Formula & Case & Functional & Remark & Isotropic ¹¹B hyperfine coupling a [MHz] & Axial ¹¹B hyperfine coupling b (A∥ = a + 2b) [MHz] & Quadrupole coupling eQVzz/h of ¹¹B [MHz] & Net spin on the atom (in its Voronoi cell) [electrons] \\
\hline
h-boron nitride & pair made of antisite B on the N sublattice and antisite N on the B sublattice, at the measured lattice, charge -1, spin 1/2, about C1 symmetry, nucleus: B with 3 N at 1.44 to 1.48 Å, 4.03 Å from the atom with the most spin & DD-PBE0 on HSE06 geometries & this charge is never the stable one & 4.83 & 3.43 & 3.30 & 0.048 \\